compound & space group & case & functional & r2SCAN-calculated critical temperature for superconductivity at an electron doping level of 0.02 per atom [K] & anisotropic T$_c$ at a doping of 0.02 electrons per atom (r2SCAN) [K] & λ (r2SCAN, electron doping of 0.02 e/atom) & logarithmic moment ω$_{log}$ of the r2SCAN Eliashberg spectral function at a doping level of 0.02 e⁻/atom [meV] \\
\hline
Bi$_2$Se$_3$ (bismuth selenide) & R-3m & carriers: electrons, per-atom: 0.02 & r2SCAN meta-GGA & 0.0 & 0.0 & 0.19 & 8.2 \\